DFT results

With PW91, we obtain for a sheet of InBCO (remark: without LO-TO splitting) a maximum zone-center phonon frequency (no LO-TO splitting) of 808 cm⁻¹.

With LDA, we obtain for the manganese vanadium oxide MnVO4 (space group Cmmm, orthorhombic) (ε_biax = +2% in the (001) plane) a density of electronic states g(E) within roughly 0.2 eV on either side of the Fermi level of 0.519 states/eV per atom, a spin polarization near the Fermi level of -29.05 % and a highest spin moment of any atom of 2.451 μ_B.

With PBEsol, we obtain for 2H-germanium a Hill-averaged shear modulus GH of 47.15 GPa, a polycrystalline Young's modulus (Hill) of 114.1 GPa, an elastic stiffness coefficient c11 of 135.4 GPa, an elastic stiffness coefficient c12 of 36.50 GPa, an elastic stiffness coefficient c13 of 23.56 GPa and an elastic stiffness coefficient c33 of 153.0 GPa. Experiment gives Ge (Fd-3m) a shear modulus of 55 GPa (polycrystal, 298 K) and a Young's modulus of 132 GPa.

Calculations on intermetallic NbIr (space group Pmma, orthorhombic) with PBEsol yield a density of electronic states g(E) within roughly 0.2 eV on either side of the Fermi level of 0.964 states/eV per atom and an average Fermi velocity of 4.240 10⁵ m/s.